Calculated properties

monoclinic ZrO₂ in P2₁/c, No. 14, defect pair of F at the O position and C at the O position, charge -1, on the O site with 4 Zr at 2.15 to 2.27 Å and the O site with 3 Zr at 2.05 to 2.16 Å, atom: C with 4 Zr at 2.12 to 2.16 Å, 1 F at 2.61 Å and 2 O at 2.70 to 2.74 Å, part of the defect | r²SCAN ΔSCF (remark: such values missed their lab check; less sure, as charge may have moved towards the hole) | C 1s binding energy minus that of interstitial carbon in charge state +4: -11.71 eV | final-state screening term in ΔE_B(C 1s) relative to C_i(q = +4): -1.61 eV
Ti(CH₃NCH₂)* on N/Ti-terminated TiN(100) | optB88-vdW//rev-vdW-DF2 (remark: the same calculation in rev-vdW-DF2 missed its lab check) | formation energy referenced to solid Ti and gas-phase CH₄, NH₃ and H₂: 2.40 eV
α-cristobalite SiO₂(101) with a single-silanol density of 4.9 nm⁻², band of the N-N stretch of NH2 bonded to Hf and N (mixed with the wag of NH2 bonded to Hf and N; one mode per cell) at the reacting site after the step O-HfCl3* + N2H4 → O-HfCl2(NHNH2)* + HCl (earlier: HfCl4 binds at O-H and loses Cl as HCl), lateral cell size 1.6 nm² | GGA-PBEsol (remark: not checked against measurements; the product may have lower forms) | out-of-plane IR intensity per cell: 0.2 km/mol
CH₃CCH₃* → CH₃CCH₂* + H* on the Al-terminated Al₃Ti(110) surface | harmonic transition-state theory on rev-vdW-DF2 (remark: this method missed its lab check on barriers) | log10 of the forward rate constant in s⁻¹ at 200 °C: 1.5 | log10 of the forward rate constant in s⁻¹ at 300 °C: 3.5 | log10 of the forward rate constant in s⁻¹ at 400 °C: 4.9 | log10 of the reverse reaction rate per site in s⁻¹ at unit coverages and 300 °C: 5.2
2H-WS2 (P63/mmc) with N on 2.08% of the S sites (7.7×10²⁰ cm⁻³), bulk layered crystal, periodic array of neutral dopants, at the undoped r2SCAN+rVV10 lattice, no spin-orbit coupling | HSE06 on r²SCAN+rVV10 geometries (remark: not checked against measurements; its carriers are neither clearly free nor bound) | energy of the conduction valley at 0.25 of the way from K to H relative to the band edge (undoped host): 0.123 eV | change on doping in the energy of the conduction valley at 0.25 of the way from K to H relative to the band edge: -0.101 eV
hydrogen-occupied oxygen vacancy (one H) in a-In-Ga-Zn-O, metal atomic ratio In:Ga:Zn = 3:2:1, local environment 2 In + 2 Ga, mean of 4 sites, E_F at the CB minimum, energy references ½O₂ and ½H₂ | HSE (remark: a learned potential made the glass; not checked against measurements; some of its traps are shallow in r2SCAN, and may ionise in a larger cell) | E_form, charge state -1: 4.75 eV
a shorted capacitor of polar (Pca21) ZrO2 (001) between W-ended WN(0001) electrodes, 8 cation planes thick, NiAs-type WN strained to fit the film, abrupt single-domain model, polarization counted from cubic fluorite | r²SCAN+rVV10 (remark: not checked against measurements) | mean out-of-plane polar shift between the cation and anion sublattices in the bulk: 0.29 Å
gas-phase protolysis Rh(C2H4)2Cp + HCl → Rh(C2H4)2Cl + CpH | PBE0-D3(BJ)//ωB97X-D3(BJ) (remark: the same calculation in ωB97M-V missed its lab check on activation energies; a lower saddle may exist) | enthalpy barrier at 298 K with respect to the free reactants on the singlet potential energy surface: 90.3 kJ mol⁻¹